Simulation summary

HSE06+D3(BJ)//r2SCAN+rVV10 gives a 6-atom Nb cluster on monolayer 1T-PtSe2 (lowest form found, unreacted with the surface) (remark: the same calculation in r2SCAN+rVV10 missed its lab check; a much lower form may have been missed; a larger cell may hold a lower, longer shape; rests on an intact structure that is metastable against reacting with the surface; the program warned about an electronic state; the flat form isn't level) a cohesive energy per atom of the adsorbed cluster, including its bonding to the surface, vs. free atoms (positive = bound) of 4.80 eV.
r2SCAN+rVV10 gives a cluster of 2 Pd atoms on adsorbate-free Si(100) in the p(2×2) buckled-dimer reconstruction (lowest-lying isomer found, unreacted with the support) (remark: this method missed its lab check; an atom lies within the surface) a cohesive energy per atom of the adsorbed cluster, including its bonding to the surface, vs. free atoms (positive = bound) of 4.34 eV.